DFT results

[GGA-PBE] GaAlAs2 (space group P1), neutral Ga vacancy (site 2 of 2), 36-atom cell, from the pure elements (remark: doubtful): energy of formation = 3.48 eV
[SevenNet-0 (machine-learned potential)] MoCrC₂ (space group P6₃/mmc), neutral C-site vacancy (VC), relative to the pure elements, supercell of 32 atoms: energy of formation = -0.30 eV
[GGA-PBE] ordered In₀.₆Ga₀.₄P₀.₂As₀.₈ (space group Cm), neutral In self-interstitial (Inᵢ), relative to the pure elements, supercell of 30 atoms (remark: doubtful: it includes the strain energy of another functional's geometry): energy of formation = 3.18 eV
[PET-OMat-S+D3(BJ) (machine-learned potential)] ferroelectric LiTaO₃ (space group R3c), neutral antisite Li on the Ta sublattice (LiTa), relative to the pure elements, supercell of 40 atoms: energy of formation = 12.47 eV
[GGA-PBE] ordered In₀.₅Ga₀.₅As₀.₅Sb₀.₅ (space group R3m), neutral antisite Sb on the Ga sublattice (SbGa), relative to the pure elements, supercell of 52 atoms (remark: doubtful: it includes the strain energy of another functional's geometry): energy of formation = 1.66 eV
[rev-vdW-DF2] Hf3TiSe8 (space group P2/m), neutral Hf interstitial, 24-atom cell, from the pure elements (remark: doubtful: it includes the strain energy of another functional's geometry): energy of formation = -1.36 eV
[PET-OMat-S (machine-learned potential)] ordered Ga₀.₅Al₀.₅P (space group Cm), neutral P-site vacancy (VP) (site 2 of 6), relative to the pure elements, supercell of 36 atoms: energy of formation = 3.17 eV
[GGA-PBEsol] SrLaCuO₄ (space group I4mm), neutral O-site vacancy (VO) (next to 1 Cu and 1 La), relative to the pure elements, supercell of 35 atoms: energy of formation = 2.43 eV
[MACE-MPA-0 (machine-learned potential)] 2H delafossite CuAlO₂, neutral Al-site vacancy (VAl), relative to the pure elements, supercell of 32 atoms: energy of formation = 9.00 eV
[BLYP+D3] ordered Hg₀.₅Cd₀.₅S₀.₅Te₀.₅ (space group P-4m2), neutral Te-site vacancy (VTe) (next to 4 Hg), relative to the pure elements, supercell of 32 atoms (remark: doubtful: it includes the strain energy of another functional's geometry): energy of formation = 1.84 eV
[GGA-PBEsol] Pd₂Si (space group I4/mmm), neutral Pd-site vacancy (VPd), 24-atom supercell at +1.5% equibiaxial strain parallel to (001), Si-rich growth conditions: energy of formation = 1.12 eV
[r2SCAN meta-GGA] A15 V3Si (space group Pm-3n), neutral Si-on-V antisite, 32-atom cell, V-rich: energy of formation = 1.93 eV
[r2SCAN meta-GGA] gamma-HMnO2 (space group P21/c), neutral H vacancy, 32-atom cell, from the pure elements: energy of formation = 1.53 eV
[MACE-MPA-0 (machine-learned potential)] GeSi2N4 (space group Pm), neutral N vacancy (site 4 of 8), 28-atom cell, from the pure elements: energy of formation = 3.81 eV
[MACE-MPA-0 (machine-learned potential)] ordered Al₀.₇₅In₀.₂₅Sb (space group P-43m), neutral interstitial O (Oᵢ), relative to the pure elements, supercell of 32 atoms (remark: doubtful): energy of formation = -1.99 eV
[PET-MAD-S 1.6 (machine-learned potential)] NbCu₂ (space group Fd-3m), neutral Cu-site vacancy (VCu), 24-atom host supercell, Cu-rich regime: energy of formation = 2.15 eV
[GGA-PBE] CoTe₂ (space group Pnnm), neutral Te-site vacancy (VTe), 24-atom host supercell, Te-rich regime (remark: doubtful: it includes the strain energy of another functional's geometry): energy of formation = 1.03 eV
[PET-OMat-S (machine-learned potential)] BaPd₂As₂ (space group P2/m), neutral Ba-site vacancy (VBa), relative to the pure elements, supercell of 30 atoms (remark: doubtful: it relaxed to a cell whose proportions differ from the given one's by over 8%): energy of formation = 3.41 eV
[SevenNet-0 (machine-learned potential)] ordered Sn₀.₀₆₂₅Ge₀.₀₆₂₅Si₀.₈₇₅ (space group P-42m), neutral Si-site vacancy (VSi) (site 5 of 5), relative to the pure elements, supercell of 32 atoms: energy of formation = 2.30 eV
[PET-OMat-S (machine-learned potential)] NiFe (space group R-3m), neutral Ni-site vacancy (VNi), 32-atom host supercell, Ni-rich regime: energy of formation = 1.91 eV
[GGA-PBE] LuCu4Al8 (space group Immm), neutral Al vacancy (14-fold site), 26-atom cell, from the pure elements: energy of formation = 0.77 eV
[r2SCAN meta-GGA] BaSrPt2Sb6 (space group C2), neutral Pt vacancy (site 2 of 2), 30-atom cell, from the pure elements (remark: doubtful: it includes the strain energy of another functional's geometry): energy of formation = 0.87 eV
[GGA-PBEsol] Ga₄N₂PAs (space group P3m1), neutral Ga-site vacancy (VGa) (next to 3 As and 1 P), relative to the pure elements, supercell of 32 atoms (remark: doubtful: it includes the strain energy of another functional's geometry): energy of formation = 0.95 eV
[rev-vdW-DF2] Ti₅CN₄ (space group C2/m), neutral Ti-site vacancy (VTi) (next to 6 N), relative to the pure elements, supercell of 30 atoms (remark: doubtful: it includes the strain energy of another functional's geometry): energy of formation = 3.73 eV